Relaxed structures from a DFT study of interstitial Cu at the Ga core of the 30° Shockley partial in GaSb (F-43m)

They can include metastable forms and reference structures, such as a clean host or a free molecule. Learned potentials proposed many of the starting structures, and made any amorphous part.

The defect in the dipole's cell (CuGa288Sb288, charge +1), relaxed in r2SCAN:
577
Lattice="23.1983 -21.2788 1.0439 21.9976 21.2788 -0.9209 0 0 17.3492" pbc="T T T"
Sb 13.515 10.173 -0.393
Ga 16.047 11.028 -0.26
Ga 31.075 11.064 -0.31
Sb 18.607 6.633 -0.201
Sb 26.129 6.623 -0.165
Ga 21.117 7.51 -0.165
Ga 28.624 7.504 -0.221
Sb 21.087 10.166 -0.178
Sb 28.592 10.155 -0.225
Ga 23.594 11.045 -0.171
Sb 16.082 13.694 -0.247
Ga 26.094 14.587 -0.163
Ga 18.674 3.98 -0.128
Ga 26.201 3.971 -0.107
Sb 23.594 13.702 -0.133
Ga 18.595 14.601 -0.137
Sb 26.119 17.243 -0.083
Sb 18.642 17.269 -0.06
Ga 23.829 0.432 0.05
Ga 21.177 18.157 -0.022
Ga 16.463 0.448 0.057
Sb 14.02 -0.483 0.15
Ga 14.036 -3.145 0.305
Ga 29.057 -3.095 0.256
Sb 34.164 -3.898 0.396
Ga 11.609 -6.827 0.503
Ga 34.196 -6.583 0.514
Sb 11.627 -4.214 0.51
Sb 9.079 -7.583 0.643
Ga 6.608 -3.132 0.774
Ga 36.705 -3.115 0.851
Sb 6.651 -0.454 0.937
Ga 4.216 0.481 1.05
Sb 44.601 -0.456 1.189
Ga 42.128 0.449 1.217
Sb 4.569 3.121 1.308
Ga 7.125 3.987 1.377
Sb 37.002 -0.478 1.487
Sb 7.179 6.648 1.479
Ga 37.285 4.093 1.57
Sb 37.349 6.723 1.652
Ga 9.716 7.492 1.691
Ga 12.25 11.075 1.75
Sb 12.361 3.043 1.831
Sb 34.835 3.194 1.825
Ga 32.361 7.563 1.8
Sb 32.342 10.201 1.829
Ga 14.868 3.972 1.947
Sb 14.812 6.631 1.86
Sb 29.887 6.635 1.937
Sb 17.314 10.168 1.93
Sb 10.368 -0.675 2.006
Ga 29.947 3.98 2.004
Sb 22.375 6.624 2.014
Ga 17.331 7.509 1.953
Ga 24.876 7.504 2.005
Sb 24.843 10.157 1.994
Ga 19.828 11.048 1.988
Ga 27.341 11.036 1.951
Sb 19.844 13.709 2.027
Sb 27.332 13.687 1.986
Ga 22.355 14.595 2.047
Sb 32.538 -0.432 2.123
Sb 19.944 3.09 2.065
Sb 27.463 3.088 2.064
Ga 22.444 3.971 2.076
Sb 22.4 17.253 2.135
Ga 24.909 18.152 2.113
Sb 25.132 -0.453 2.209
Ga 20.098 0.442 2.24
Ga 27.623 0.435 2.166
Sb 17.611 -0.45 2.287
Ga 12.737 0.436 2.263
Sb 20.27 -18.164 2.381
Ga 22.777 -17.261 2.351
Sb 22.837 -14.606 2.431
Ga 25.349 -13.723 2.442
Ga 22.831 -6.638 2.439
Sb 22.768 -3.986 2.368
Ga 17.754 -3.103 2.395
Ga 25.27 -3.105 2.371
Ga 17.853 -13.7 2.493
Sb 17.854 -11.052 2.522
Sb 25.37 -11.065 2.473
Ga 20.353 -10.171 2.473
Ga 27.885 -10.186 2.519
Sb 20.329 -7.52 2.456
Sb 27.875 -7.527 2.491
Ga 15.314 -6.66 2.537
Sb 15.273 -4.007 2.483
Sb 30.34 -3.98 2.471
Ga 32.842 -3.049 2.51
Ga 30.39 -6.64 2.571
Ga 10.336 -3.264 2.617
Sb 32.935 -11.107 2.683
Ga 12.847 -10.217 2.664
Sb 12.834 -7.576 2.696
Sb 35.455 -7.52 2.733
Ga 34.849 0.675 2.657
Ga 7.826 -6.715 2.829
Sb 7.84 -4.072 2.888
Ga 38.024 -6.831 2.997
Sb 37.978 -4.139 2.981
Ga 8.113 0.451 2.995
Ga 40.583 -3.136 3.161
Sb 3.052 -0.458 3.223
Ga 0.584 0.464 3.291
Sb 40.927 -0.418 3.433
Cu 38.477 -1.661 3.524
Sb 8.434 3.067 3.531
Ga 38.49 0.705 3.632
Sb 38.541 3.303 3.745
Ga 11.001 3.88 3.924
Sb 10.995 6.571 3.893
Ga 36.106 7.567 3.851
Sb 13.516 10.172 3.949
Ga 33.629 4.161 3.984
Sb 33.591 6.769 3.98
Ga 13.516 7.492 4.003
Ga 31.093 11.053 4.023
Sb 18.6 6.626 4.14
Ga 28.634 7.517 4.111
Sb 28.598 10.167 4.11
Ga 16.044 11.028 4.096
Sb 16.152 3.088 4.16
Sb 31.21 3.09 4.156
Ga 18.667 3.97 4.213
Ga 26.204 3.97 4.228
Sb 26.141 6.625 4.17
Ga 21.111 7.507 4.174
Sb 21.088 10.165 4.158
Ga 23.595 11.048 4.166
Sb 16.081 13.695 4.159
Sb 23.605 13.706 4.203
Ga 18.595 14.6 4.196
Ga 26.109 14.594 4.173
Sb 26.156 17.253 4.25
Ga 31.287 0.41 4.304
Sb 23.714 3.087 4.254
Sb 18.623 17.265 4.289
Ga 21.155 18.156 4.312
Sb 21.395 -0.45 4.394
Sb 28.814 -0.453 4.387
Ga 16.294 0.444 4.426
Ga 23.88 0.437 4.37
Sb 24.004 -18.154 4.516
Ga 26.528 -17.257 4.529
Ga 21.509 -3.102 4.527
Sb 13.793 -0.477 4.544
Ga 19.084 -17.229 4.578
Sb 19.1 -14.58 4.649
Sb 26.599 -14.601 4.616
Ga 21.602 -13.704 4.611
Sb 21.606 -11.052 4.641
Ga 24.112 -10.175 4.638
Sb 24.09 -7.521 4.618
Ga 19.076 -6.642 4.626
Ga 26.6 -6.647 4.644
Sb 19.018 -3.991 4.561
Sb 26.54 -3.993 4.564
Ga 14.009 -3.126 4.646
Ga 29.044 -3.097 4.604
Ga 29.123 -13.722 4.681
Sb 29.158 -11.058 4.702
Ga 16.605 -10.178 4.703
Sb 16.583 -7.53 4.691
Sb 34.231 -3.867 4.747
Sb 14.119 -11.081 4.798
Ga 31.684 -10.177 4.824
Sb 31.699 -7.497 4.765
Ga 11.546 -6.65 4.85
Ga 34.22 -6.559 4.868
Sb 11.522 -3.981 4.863
Sb 9.072 -7.577 4.98
Ga 6.668 -3.144 5.105
Ga 36.807 -3.104 5.203
Sb 6.918 -0.478 5.212
Ga 34.897 0.693 5.16
Ga 4.42 0.454 5.34
Sb 44.526 -0.457 5.562
Sb 4.598 3.112 5.635
Sb 37.2 -0.446 5.735
Ga 42.062 0.466 5.694
Ga 7.141 3.981 5.695
Sb 7.193 6.646 5.804
Ga 37.315 4.109 5.984
Sb 37.36 6.736 6.01
Ga 9.725 7.498 6.021
Sb 34.871 3.188 6.08
Ga 12.255 11.094 6.087
Sb 12.322 3.023 6.188
Sb 14.8 6.615 6.204
Ga 32.354 7.571 6.183
Sb 32.34 10.207 6.187
Ga 14.848 3.948 6.293
Ga 29.938 3.985 6.303
Sb 22.378 6.625 6.348
Sb 29.88 6.639 6.275
Ga 17.323 7.494 6.295
Ga 24.878 7.503 6.337
Sb 17.313 10.155 6.273
Sb 24.842 10.155 6.33
Ga 19.827 11.046 6.322
Ga 27.34 11.032 6.291
Sb 27.326 13.682 6.33
Sb 32.751 -0.379 6.412
Sb 19.949 3.09 6.4
Sb 27.457 3.089 6.404
Ga 22.448 3.971 6.412
Sb 19.847 13.708 6.361
Ga 22.359 14.595 6.379
Ga 24.916 18.158 6.434
Ga 20.125 0.442 6.536
Ga 27.578 0.436 6.546
Sb 22.405 17.253 6.458
Sb 17.645 -0.455 6.558
Sb 25.099 -0.456 6.574
Sb 20.258 -18.149 6.745
Ga 22.771 -17.255 6.699
Sb 22.765 -3.987 6.711
Ga 17.755 -3.107 6.718
Ga 25.265 -3.106 6.712
Sb 22.834 -14.6 6.775
Ga 17.862 -13.692 6.838
Ga 25.345 -13.712 6.784
Sb 25.372 -11.055 6.811
Ga 20.356 -10.168 6.816
Sb 20.327 -7.517 6.8
Sb 27.887 -7.515 6.827
Ga 22.829 -6.639 6.781
Sb 15.275 -4.011 6.802
Sb 30.373 -3.957 6.801
Ga 32.885 -3.013 6.845
Ga 12.57 0.419 6.764
Sb 17.857 -11.046 6.865
Ga 27.889 -10.176 6.859
Ga 15.32 -6.664 6.862
Ga 30.405 -6.622 6.905
Sb 32.943 -11.099 7.019
Ga 12.847 -10.221 6.966
Sb 12.838 -7.582 6.96
Sb 35.467 -7.502 7.077
Ga 10.306 -3.26 7.142
Ga 7.82 -6.726 7.173
Ga 37.99 -6.645 7.336
Sb 7.817 -4.087 7.262
Sb 38.046 -3.974 7.411
Ga 40.591 -3.115 7.522
Sb 3.114 -0.452 7.485
Ga 7.94 0.478 7.501
Ga 0.643 0.461 7.575
Sb 10.291 -0.668 7.753
Sb 40.786 -0.457 7.828
Sb 8.395 3.09 7.888
Ga 38.318 0.493 8
Sb 38.523 3.153 8.105
Sb 10.985 6.58 8.234
Ga 36.101 7.585 8.201
Ga 10.979 3.894 8.273
Ga 33.638 4.007 8.305
Sb 33.626 6.665 8.307
Ga 13.51 7.499 8.341
Sb 13.516 10.178 8.283
Sb 28.592 10.155 8.449
Ga 16.04 11.053 8.421
Ga 31.075 11.064 8.363
Sb 16.172 3.085 8.495
Sb 31.172 3.122 8.484
Ga 18.675 3.979 8.548
Sb 18.609 6.631 8.477
Sb 26.13 6.624 8.509
Ga 21.117 7.511 8.509
Ga 28.624 7.504 8.452
Sb 21.087 10.168 8.496
Ga 23.594 11.046 8.503
Sb 16.068 13.721 8.452
Sb 23.594 13.703 8.543
Ga 18.593 14.593 8.531
Ga 26.094 14.588 8.512
Ga 31.405 0.481 8.555
Sb 23.709 3.085 8.594
Ga 26.201 3.972 8.566
Sb 26.117 17.243 8.59
Sb 18.66 17.251 8.62
Ga 21.183 18.156 8.649
Sb 21.341 -0.451 8.744
Sb 28.914 -0.445 8.685
Ga 16.464 0.448 8.732
Ga 23.829 0.433 8.722
Sb 24.017 -18.157 8.846
Sb 14.02 -0.483 8.825
Ga 26.539 -17.26 8.855
Ga 19.027 -17.247 8.933
Sb 26.604 -14.604 8.944
Sb 19.002 -3.986 8.9
Sb 26.552 -3.984 8.898
Ga 21.495 -3.101 8.865
Ga 29.062 -3.094 8.933
Sb 19.085 -14.595 8.995
Ga 21.588 -13.713 8.953
Ga 29.131 -13.734 9.011
Sb 21.606 -11.059 8.979
Sb 29.159 -11.067 9.037
Ga 16.593 -10.179 9.044
Ga 24.112 -10.176 8.977
Sb 16.567 -7.529 9.033
Sb 24.097 -7.521 8.954
Ga 19.061 -6.639 8.967
Ga 26.607 -6.64 8.979
Ga 14.036 -3.145 8.98
Sb 14.093 -11.05 9.141
Sb 31.689 -7.503 9.104
Sb 34.221 -3.878 9.097
Ga 31.681 -10.182 9.16
Ga 11.609 -6.827 9.179
Ga 34.205 -6.565 9.206
Sb 11.626 -4.214 9.185
Sb 9.079 -7.584 9.317
Ga 6.606 -3.132 9.448
Ga 36.764 -3.035 9.583
Sb 6.653 -0.454 9.611
Ga 4.22 0.481 9.726
Sb 44.606 -0.457 9.865
Ga 42.137 0.454 9.947
Sb 4.57 3.122 9.984
Sb 36.937 -0.396 10.104
Ga 7.126 3.989 10.052
Sb 7.182 6.65 10.154
Ga 37.314 4.062 10.312
Sb 37.356 6.699 10.341
Ga 9.718 7.498 10.366
Ga 12.254 11.093 10.424
Sb 12.361 3.043 10.505
Sb 34.832 3.22 10.505
Sb 14.812 6.633 10.534
Ga 32.359 7.564 10.475
Sb 32.341 10.202 10.503
Ga 14.868 3.973 10.621
Sb 29.886 6.636 10.612
Ga 17.33 7.514 10.626
Sb 17.312 10.175 10.602
Ga 27.341 11.037 10.626
Sb 10.369 -0.675 10.68
Sb 19.945 3.089 10.74
Sb 27.462 3.088 10.738
Ga 29.944 3.982 10.679
Sb 22.375 6.627 10.688
Ga 24.876 7.504 10.679
Sb 24.842 10.158 10.668
Ga 19.828 11.05 10.662
Sb 19.841 13.709 10.702
Sb 27.331 13.688 10.661
Ga 22.352 14.595 10.722
Sb 32.52 -0.433 10.804
Ga 27.621 0.436 10.837
Ga 22.445 3.972 10.75
Sb 22.402 17.252 10.81
Ga 24.909 18.151 10.788
Sb 25.13 -0.454 10.881
Ga 12.738 0.436 10.937
Ga 20.099 0.441 10.915
Ga 22.773 -17.26 11.03
Sb 22.767 -3.986 11.042
Ga 25.268 -3.105 11.043
Sb 17.612 -0.45 10.962
Sb 20.269 -18.16 11.067
Sb 22.837 -14.606 11.109
Ga 25.349 -13.722 11.118
Sb 25.37 -11.065 11.148
Ga 20.352 -10.172 11.15
Sb 20.329 -7.52 11.131
Ga 22.83 -6.639 11.113
Sb 30.347 -3.98 11.144
Ga 17.753 -3.102 11.07
Ga 17.848 -13.699 11.178
Sb 17.853 -11.052 11.2
Ga 27.885 -10.186 11.193
Sb 27.875 -7.527 11.165
Ga 15.313 -6.659 11.213
Ga 30.389 -6.639 11.245
Sb 15.272 -4.006 11.158
Ga 32.854 -3.051 11.191
Ga 12.846 -10.215 11.345
Ga 10.334 -3.263 11.291
Ga 34.807 0.709 11.344
Sb 32.941 -11.1 11.357
Sb 12.833 -7.574 11.373
Sb 35.475 -7.504 11.407
Ga 7.826 -6.716 11.503
Sb 7.839 -4.073 11.563
Ga 38.006 -6.656 11.653
Sb 38.062 -3.992 11.721
Ga 8.114 0.451 11.67
Ga 40.61 -3.126 11.837
Sb 3.056 -0.46 11.898
Ga 0.588 0.458 11.968
Sb 40.888 -0.472 12.086
Ga 38.423 0.396 12.207
Sb 8.434 3.067 12.206
Sb 38.54 3.087 12.419
Ga 36.111 7.559 12.53
Ga 11.001 3.881 12.598
Sb 10.996 6.572 12.567
Sb 13.517 10.174 12.62
Ga 33.622 4.173 12.662
Sb 33.589 6.779 12.657
Ga 13.516 7.495 12.676
Ga 31.093 11.052 12.698
Sb 16.152 3.089 12.834
Sb 31.206 3.093 12.83
Sb 18.601 6.627 12.811
Sb 26.141 6.625 12.844
Ga 21.11 7.509 12.85
Ga 28.633 7.518 12.787
Sb 21.086 10.168 12.834
Sb 28.597 10.168 12.785
Ga 23.594 11.048 12.841
Ga 16.039 11.053 12.758
Sb 16.061 13.72 12.789
Ga 26.108 14.594 12.848
Sb 23.713 3.087 12.929
Ga 18.668 3.971 12.886
Ga 26.204 3.97 12.902
Sb 23.603 13.707 12.878
Ga 18.583 14.593 12.873
Sb 26.154 17.253 12.927
Ga 23.881 0.437 13.045
Ga 31.269 0.414 12.979
Sb 18.64 17.251 12.963
Ga 21.16 18.153 12.992
Sb 21.396 -0.451 13.069
Sb 28.802 -0.455 13.061
Ga 16.295 0.444 13.101
Sb 24.003 -18.158 13.191
Ga 26.525 -17.259 13.204
Sb 19.018 -3.991 13.235
Sb 26.535 -3.996 13.235
Ga 21.509 -3.102 13.202
Sb 13.793 -0.477 13.219
Ga 19.022 -17.265 13.253
Sb 19.085 -14.61 13.324
Sb 26.597 -14.603 13.29
Ga 21.585 -13.72 13.285
Sb 21.599 -11.064 13.315
Ga 24.106 -10.182 13.312
Sb 24.086 -7.527 13.292
Ga 26.596 -6.65 13.317
Ga 19.076 -6.642 13.301
Ga 14.009 -3.125 13.321
Ga 29.037 -3.1 13.27
Ga 29.121 -13.725 13.355
Sb 29.156 -11.061 13.376
Ga 16.604 -10.177 13.379
Sb 16.583 -7.53 13.367
Sb 31.693 -7.505 13.438
Sb 34.236 -3.883 13.425
Sb 14.12 -11.086 13.475
Ga 31.681 -10.182 13.497
Ga 11.544 -6.647 13.525
Ga 34.211 -6.569 13.531
Sb 11.521 -3.978 13.537
Sb 9.072 -7.577 13.655
Ga 6.667 -3.145 13.78
Ga 36.802 -3.077 13.888
Sb 6.919 -0.479 13.888
Ga 34.895 0.699 13.856
Ga 4.421 0.453 14.016
Sb 44.517 -0.459 14.232
Ga 42.045 0.455 14.306
Sb 4.598 3.11 14.309
Sb 37.173 -0.467 14.392
Ga 7.14 3.979 14.37
Sb 7.192 6.643 14.478
Ga 37.34 4.056 14.601
Sb 37.366 6.695 14.674
Ga 9.724 7.495 14.696
Sb 34.87 3.198 14.75
Ga 12.253 11.088 14.759
Sb 12.322 3.024 14.862
Sb 14.8 6.615 14.877
Ga 32.353 7.572 14.861
Sb 17.312 10.157 14.932
Sb 32.34 10.209 14.863
Ga 14.848 3.949 14.967
Ga 29.936 3.986 14.977
Sb 22.377 6.625 15.023
Sb 29.879 6.64 14.951
Ga 17.323 7.496 14.963
Ga 24.878 7.502 15.012
Sb 24.841 10.155 15.004
Ga 19.826 11.048 15.001
Ga 27.34 11.032 14.966
Sb 19.843 13.71 15.038
Sb 27.326 13.682 15.005
Sb 32.737 -0.376 15.079
Sb 19.949 3.091 15.074
Sb 27.456 3.088 15.079
Ga 22.449 3.971 15.087
Ga 22.356 14.594 15.054
Sb 22.405 17.252 15.139
Ga 24.915 18.157 15.114
Sb 17.645 -0.455 15.232
Ga 20.125 0.442 15.211
Ga 27.575 0.435 15.223
Sb 25.097 -0.457 15.25
Sb 20.25 -18.161 15.406
Ga 22.76 -17.26 15.37
Sb 22.829 -14.606 15.447
Sb 22.764 -3.989 15.386
Ga 17.756 -3.106 15.393
Ga 25.264 -3.108 15.385
Ga 12.57 0.42 15.438
Ga 17.854 -13.7 15.504
Ga 25.34 -13.715 15.457
Sb 17.855 -11.053 15.538
Sb 25.368 -11.059 15.485
Ga 20.353 -10.173 15.49
Ga 27.885 -10.18 15.532
Sb 20.326 -7.521 15.475
Sb 27.882 -7.519 15.501
Ga 15.32 -6.663 15.537
Ga 22.827 -6.642 15.455
Sb 15.275 -4.01 15.477
Sb 30.355 -3.963 15.469
Ga 32.857 -3.014 15.489
Ga 12.846 -10.217 15.636
Sb 12.837 -7.579 15.634
Ga 30.399 -6.628 15.575
Sb 32.941 -11.104 15.692
Sb 35.466 -7.511 15.742
Ga 7.819 -6.727 15.848
Ga 10.305 -3.259 15.817
Sb 7.816 -4.087 15.937
Ga 37.992 -6.664 15.992
Sb 38.044 -4 16.065
Ga 40.583 -3.119 16.176
Sb 3.108 -0.452 16.159
Ga 0.635 0.459 16.242
Ga 7.939 0.478 16.176
Sb 10.291 -0.668 16.429
Sb 40.771 -0.459 16.459
Sb 8.395 3.089 16.562
Ga 38.289 0.453 16.658
Sb 38.512 3.121 16.764
Ga 36.102 7.582 16.848
Ga 10.978 3.892 16.947
Sb 10.984 6.578 16.909
Ga 33.64 4.003 16.973
Sb 33.627 6.661 16.983
Ga 13.509 7.494 17.015
Ga 31.404 0.48 17.226
Sb 16.171 3.085 17.17
Sb 31.173 3.121 17.156
Sb 23.709 3.084 17.269
Sb 21.34 -0.45 17.42
Sb 28.914 -0.446 17.362
Sb 24.015 -18.159 17.516
Ga 26.537 -17.262 17.528
Ga 21.496 -3.101 17.54
Ga 19.015 -17.264 17.594
Sb 26.602 -14.607 17.617
Ga 21.583 -13.72 17.624
Sb 24.095 -7.523 17.629
Ga 19.061 -6.64 17.64
Sb 19.002 -3.987 17.575
Sb 26.549 -3.986 17.572
Sb 19.079 -14.608 17.661
Ga 29.128 -13.738 17.685
Sb 21.603 -11.064 17.653
Sb 29.154 -11.072 17.711
Ga 16.593 -10.18 17.714
Ga 24.109 -10.179 17.651
Sb 16.567 -7.53 17.707
Ga 26.605 -6.643 17.654
Sb 14.093 -11.052 17.807
Ga 31.677 -10.191 17.832
Sb 31.68 -7.513 17.777
